DFT results

compound & method & log10 of the forward rate constant in s⁻¹ (200 °C) & log10 of the forward rate constant in s⁻¹ (300 °C) & log10 of the forward rate constant in s⁻¹ (400 °C) & log10 of the backward rate constant in s⁻¹ (300 °C, per site at unit coverages) \\
\hline
CCH$_{2}$CHCCCHCHC* → CCHCHCCCHCHC* + H* on Ir(100) & harmonic transition-state theory on RPBE//rev-vdW-DF2 & 5.1 & 6.5 & 7.5 & 4.5 \\